Computed values

At the r2SCAN meta-GGA level, a substitutional Au impurity at the Al site in tetragonal Pt3Al in P4/mbm (on 1 of 8 sublattice sites) shows a substitution energy E_sub of 3.84 eV.
According to N12-SX, K substituting for Cs in CsAgAu2Se2 in C2/m (1 in 6) has a calculated widest band gap in the vicinity of the Fermi level of 2.126 eV and a calculated HOMO-LUMO energy gap ΔEHL of 2.126 eV.
According to GGA-PBEsol, the (100) surface plane of CsCuSe in Cmcm (d_slab = 8.2 Å) has a γ_surf of 0.32 J/m^2.
According to HSE12s, Sr2P2O7 in C2/m has an effective mass of electrons of 0.51 m_e.